crystal & case & method & remark & result \\
\hline
t-HfO$_2$ (110) slab in vacuum (P42/nmc, 3 cation layers) & hkl relative to a 3.6 Å × 3.6 Å × 5.2 Å cell, unpassivated & one-shot HSE06 on r2SCAN+rVV10 orbitals and geometries & not checked against measurements; the film left that phase as it relaxed, and what it became depends on the search; the k-mesh can miss a band edge & ionisation potential averaged over the two faces 8.37 eV; χ (mean of both faces) 2.52 eV; calculated band gap E$_g$ (counting any surface states) 5.8 eV \\
free-standing (010) slab of antipolar orthorhombic (Pbca) Hf$_{0.5}$Zr$_{0.5}$O$_2$ with 6 cation layers & indexed with a = 10.0 Å, b = 5.2 Å, c = 5.1 Å, alternating Hf/Zr planes, +3% in-plane biaxial strain, unpassivated & r2SCAN+rVV10 & not checked against measurements; it may have no barrier to the lower form; only metastable; the k-mesh can miss a band edge & surface ionization potential on the side where the vacuum level lies higher 8.24 eV; ionization energy of the surface with the lower vacuum level 7.83 eV; χ (face with higher E$_{vac}$) 4.49 eV; electron affinity relative to the lower of the film's two vacuum levels 4.08 eV; calculated band gap E$_g$ (counting any surface states) 3.8 eV \\
unsupported (110) thin film of fluorite-structured CeO$_2$ (Fm-3m) with 9 cation layers & uncovered surfaces & one-shot HSE06 on r2SCAN+rVV10 orbitals and geometries & this method missed its lab check; the k-mesh can miss a band edge & bulk-referenced ionization potential (average of the two surfaces) 6.03 eV \\
freestanding (01$\bar{1}$2)-oriented α-Al$_2$O$_3$ (corundum structure, R$\bar{3}$c) film 3 cation layers thick & hkl relative to a 4.8 Å × 4.8 Å × 13.0 Å cell, unpassivated & HSE06 on r2SCAN+rVV10 geometries & this method missed its lab check; the k-mesh can miss a band edge & bulk-referenced ionization potential on the side with the higher vacuum level 9.71 eV; bulk-based ionization potential (IP) of the surface with lower E$_{vac}$ 7.78 eV \\
t-ZrO$_2$ (112) slab in vacuum (P42/nmc, 8 cation layers) & Miller indices referred to a 3.6 × 3.6 × 5.2 Å cell, 3 HCl adsorbed per 37 Å² surface cell on each side & one-shot HSE06 on r2SCAN+rVV10 orbitals and geometries & this method missed its lab check; it may have no barrier to the lower form; sensitive to the arrangement of H; only metastable; the k-mesh can miss a band edge & bulk-referenced ionization potential (average of the two surfaces) 9.51 eV \\
free-standing (0001) film of 6 cation layers cut from layered hexagonal (P63/mmc) GaN & hkl relative to a 3.3 Å × 3.3 Å × 4.7 Å cell, unpassivated & HSE06 on r2SCAN+rVV10 geometries & this method missed its lab check; the k-mesh can miss a band edge & bulk-referenced ionization potential (average of the two surfaces) 5.30 eV \\
freestanding (001)-oriented rutile TiO$_2$ (P42/mnm) film 12 cation layers thick & uncovered surfaces & r2SCAN+rVV10 & not checked against measurements; the k-mesh can miss a band edge & ionisation potential averaged over the two faces 6.21 eV; χ (mean of both faces) 3.71 eV; calculated band gap E$_g$ (counting any surface states) 2.5 eV \\
m-HfO$_2$ (001) slab in vacuum (P21/c, 6 cation layers) & 2×1 cell, bare, doped with 2 Al for Hf and 1 O vacancy per 53 Å² cell, dopants in the middle layers & one-shot HSE06 on r2SCAN+rVV10 orbitals and geometries & not checked against measurements; the k-mesh can miss a band edge & surface ionization potential on the side where the vacuum level lies higher 8.19 eV; ionization energy of the surface with the lower vacuum level 7.97 eV; χ (face with higher E$_{vac}$) 2.97 eV; electron affinity relative to the lower of the film's two vacuum levels 2.76 eV; calculated band gap E$_g$ (counting any surface states) 5.2 eV \\
free-standing (100) slab of polar orthorhombic (Pca21) ZrO$_2$ with 6 cation layers & polar c axis, 1×2 surface cell (51 Å²), unpassivated, 2 Gd_Zr + 1 V_O per cell, Gd in the surface cation layer & r2SCAN+rVV10 & not checked against measurements; the doped film is only metastable; the k-mesh can miss a band edge; 4f levels left out & vacuum level on the side nearer the dopants minus the valence band edge energy 6.81 eV; ionisation energy of the far face 7.58 eV; electron affinity (EA) at the face closest to the dopants 2.79 eV; E$_{EA}$ at the face opposite the dopant side 3.56 eV; calculated band gap E$_g$ (counting any surface states) 4.0 eV \\
m-Hf$_{0.5}$Zr$_{0.5}$O$_2$ ($\bar{1}$11) slab in vacuum (P21/c, 6 cation layers) & Hf and Zr in alternate planes, bare, doped with 2 La for Hf and 1 O vacancy per 44 Å² cell, dopants in the second cation layer & r2SCAN+rVV10 & not checked against measurements; includes a move of the O vacancy to the surface; the k-mesh can miss a band edge & vacuum level on the side nearer the dopants minus the valence band edge energy 6.77 eV; ionisation energy of the far face 6.82 eV; electron affinity (EA) at the face closest to the dopants 2.74 eV; E$_{EA}$ at the face opposite the dopant side 2.79 eV; calculated band gap E$_g$ (counting any surface states) 4.0 eV \\